Calculated properties

compound; case; theory; remark; result
the reaction Ta((CH3)3CN)(N(CH3)2)3* → Ta((CH3)3CN)(CH3NCH2)(N(CH3)2)2* + H* on Si-terminated TaSi2(10-12); -; RPBE//rev-vdW-DF2; the reactant is unbound in this method, so this means little; transition-state energy relative to the adsorbed reactant 1.67 eV
amorphous In-Ga-Zn oxide (In:Ga:Zn = 2:2:1); O atom (bonded to 3 In and 1 Zn at 1.98 to 2.27 Å), defect-free, quenched sample 5; r2SCAN with semicore states; "such values missed their lab check; a learned potential made the glass"; C_Q(¹⁷O) 1.17 MHz
non-crystalline InGaZnO4 formed by cooling at 3 kelvin per picosecond; "O atom (bonded to 1 In, 2 Ga and 1 Zn; 3.14 Å from the defect) at interstitial H (charge -1; as a hydroxyl; nearest metals Ga at 2.4 Å, Ga at 2.4 Å, In at 2.6 Å, In at 2.7 Å and In at 2.9 Å)"; DFT (r2SCAN); "not checked against measurements; a learned potential made the glass; metals trap two of the electrons, and in HSE06 such forms are almost never as stable as charge +1; without the cell's charged background, about 0.2 eV higher per unit of positive charge; with the core hole its sign may differ"; "initial-state O 1s core-level binding energy shift relative to the O average in the defect-free film 0.13 eV; change in the atom's initial-state O 1s binding energy on introducing the defect 0.14 eV"
free-standing rutile (P42/mnm) GeO2(101) slab with 6 cation layers; 2×1 supercell, 2 HCl adsorbed on each surface per 46 Å² cell; LDA on r2SCAN+rVV10 geometries; "not checked against measurements; sensitive to the arrangement of H"; magnitude of the vacuum potential step across the slab 0.00 eV
interstitial-type H defect near the boundary of non-crystalline HfO2 on non-crystalline InGaZnO4; 3.7 Å inside a-HfO2 from interface 2, coordinated by 1 O (q = +1) or 2 Hf (q = -1); HISS; "one site in one model; one charge is only metastable; its depth differs with its charge; the same calculation in HSE06 missed its lab check"; +1/-1 trap level above the valence band edge of amorphous InGaZnO4 4.43 eV
an isolated pair of neutral Rb and In atoms; lowest electronic state found, the interaction energy over the bare nuclei's repulsion; scalar-relativistic r2SCAN; not checked against measurements; "interatomic screening function at 0.7 Å separation 0.0246; interatomic screening function at 0.8 Å separation 0.0171; interatomic screening function at 0.9 Å separation 0.0118; interatomic screening function at 1 Å separation 0.00834; interatomic screening function at 1.1 Å separation 0.00602; interatomic screening function at 1.2 Å separation 0.00444"
free-standing Hf0.5Zr0.5O2 slab (parent phase: polar orthorhombic Pca21, orientation: (101), cation layers: 4); spontaneous polarization along c, Hf/Zr/Hf/Zr plane sequence, 3 H2O/37 Å² adsorbed on each face, 1 H⁺/37 Å² shifted from the + face to the − face; HSE06 on r2SCAN+rVV10 geometries; not checked against measurements; "γ_surf (mean of both faces, relative to the crystal and free H2O at 0 K) -0.04 J m-2; relative energy (references: bulk monoclinic P21/c and free H2O, 0 K) 42.3 meV per cation; total energy of the corresponding bulk phase relative to the bulk m-phase (P21/c) 66.5 meV per cation; H2O adsorption energy per cell relative to the bare film (negative = favorable) -7.959 eV"
clean (111) surface of copper; "reaction [C4H9S]* + AlCl3 → Cl* + [C4H9S]AlCl2* at a full inhibitor layer of butanethiol (bound by BuSH → C4H9S* + ½ H2; 6.1 per nm²), less one molecule per cell,, at a gas pressure of 10 Pa, in a 1.48 nm² simulation cell"; transition-state theory on rev-vdW-DF2//r2SCAN+rVV10; "not checked against measurements; from a constrained structure, not a true saddle; the top may be a constrained point on the way into the layer; with estimated vibrations"; "Arrhenius activation energy for reaction from the adsorbed state (250 °C) 0.38 eV; log10(k/s⁻¹) from the adsorbed state at 250 °C 8.4; log10 of the reverse rate constant in s⁻¹ at 250 °C 5.1; log10 of the one-way (forward) rate per site in s⁻¹ at 250 °C, with no reverse reaction 0.1"
the aqueous reaction CH3COOH + SiF(NH2)2(NHSiH3) → SiF(NH2)2(OC(O)(CH3)) + SiH3(NH2); undissociated molecules at 1 mol/L in pure water, no explicit solvent; ωB97M-V/C-PCM//B3LYP-D4; checked against only a few measurements; reaction free energy at 25 °C -20.7 kJ mol⁻¹
amorphous Al2O3 with 7.2 OH per nm²; "reaction O-H* + Hf(NMe2)4 → O-Hf(NMe2)3* + HNMe2 (Hf(NMe2)4 = tetrakis(dimethylamido)hafnium) at a full inhibitor layer of acetylacetone (enol) (bound by Hacac + OH* → C5H7O2* + H2O; 3.6 per nm²), less one molecule per cell,, 1.11 nm² cell, gas at 10 Pa"; transition-state theory on HSE06-D3(BJ)//r2SCAN+rVV10; "not checked against measurements; an unconfirmed saddle; one patch of a glass that a learned potential made; the slab has a lower form; with estimated vibrations"; "Arrhenius activation energy for reaction from the adsorbed state (250 °C) 1.42 eV; log10(k/s⁻¹) from the adsorbed state at 250 °C -6.1; log10 of the reverse rate constant in s⁻¹ at 250 °C 11.4; log10 of the probability of reaction per gas-surface collision at 250 °C -18.8"
bond-breaking step that turns adsorbed CH2OH into adsorbed CHOH plus hydrogen adatom on Co/Si-terminated CoSi(100); -; RPBE//rev-vdW-DF2; -; transition-state energy relative to the adsorbed reactant 0.50 eV
aqueous conversion of [CeF2(H2O)6]⁺ (dodecahedral, doublet) to [CeF2(H2O)5]⁺ (pentagonal bipyramidal, doublet); mass-balanced with liquid-phase water; LC-ωPBE-D3(BJ)/SMD//B3LYP-D4 with no outer waters; not checked against measurements; standard Gibbs free energy change at 25 °C -2.6 kJ mol⁻¹
amorphous In-Ga-Zn oxide (In:Ga:Zn = 2:1:1); O atom (bonded to 2 Ga and 1 Zn at 1.85 to 2.06 Å), defect-free, quenched sample 1; LAK on r2SCAN geometries; "such values missed their lab check; a learned potential made the glass"; C_Q(¹⁷O) 4.21 MHz
gas-phase reaction NbCl4(NEt2) → NbCl4 + NEt2; -; ωB97M-V//PBE0-D3(BJ); "not checked against measurements; unsure, as CCSD(T) disagrees"; "bond dissociation enthalpy at 298 K 232.9 kJ mol⁻¹; Gibbs energy change on reaction at 298 K and 1 bar 173 kJ mol⁻¹; Gibbs energy change on reaction at 500 K and 1 bar 133 kJ mol⁻¹; Gibbs energy change on reaction at 700 K and 1 bar 93 kJ mol⁻¹"
amorphous HfO2 with 6.7 OH/nm²; "reaction O-H* + Hf(MeCp)2Me(OMe) → O-Hf(MeCp)2Me* + MeOH (Hf(MeCp)2Me(OMe) = methoxo(methyl)bis(methylcyclopentadienyl)hafnium) at a full inhibitor layer of butanethiol (bound by BuSH + OH* → C4H9S* + H2O; 3.3 per nm²), at a gas pressure of 10 Pa, in a 1.19 nm² simulation cell"; transition-state theory on rev-vdW-DF2//r2SCAN+rVV10; "not checked against measurements; a surface atom is drawn up, over an unknown barrier; an unconfirmed saddle; one patch of a glass that a learned potential made; other bonds change too; the separated products may be too high; with estimated vibrations"; "log10 of the net rate per site in s⁻¹ at 150 °C, for this reaction in the absence of competing ones -16.0; log10 of the net rate per site in s⁻¹ at 250 °C, for this reaction in the absence of competing ones -13.9; log10 of the net rate per site in s⁻¹ at 350 °C, for this reaction in the absence of competing ones -12.4"
Al(CH3)ClI* → AlClI* + CH3* on Al/Sc-terminated Al3Sc(111); -; r2SCAN+rVV10//rev-vdW-DF2; this method puts whole depositions too far uphill; ΔE_rxn (species adsorbed separately) 0.42 eV